DFT results

1. CHCHCHCHCHCH* → CHCHCHCH* + C2H2* on Mo(110): optB88-vdW//rev-vdW-DF2 (remark: the same calculation in rev-vdW-DF2 missed its lab check) energy barrier for the surface reaction from the adsorbed initial state 0.49 eV